[r²SCAN+rVV10 and r²SCAN] Rb1 S2 Sb1 (space group P-1): centre of the most intense infrared absorption band = 123 cm^-1, integrated intensity of the strongest infrared absorption band = 386 km/mol, total intensity of the IR-active modes = 1287 km/mol, maximum polar LO phonon wavenumber = 365 cm^-1
[r²SCAN and HSE06] In1 O6 Ru1 Sr2 (space group P2_1/c): centre of the most intense infrared absorption band = 561 cm^-1, integrated intensity of the strongest infrared absorption band = 1988 km/mol, total intensity of the IR-active modes = 11365 km/mol, maximum polar LO phonon wavenumber = 739 cm^-1
[r²SCAN and HSE06] K3MnH5 (space group I4/mcm): centre of the most intense infrared absorption band = 458 cm^-1, integrated intensity of the strongest infrared absorption band = 2680 km/mol, total intensity of the IR-active modes = 9867 km/mol, maximum polar LO phonon wavenumber = 1459 cm^-1
[r2SCAN meta-GGA] Cu2 Mg1 Rh4 S8 (space group R-3m): centre of the most intense infrared absorption band = 160 cm^-1, integrated intensity of the strongest infrared absorption band = 419 km/mol, total intensity of the IR-active modes = 2560 km/mol, maximum polar LO phonon wavenumber = 391 cm^-1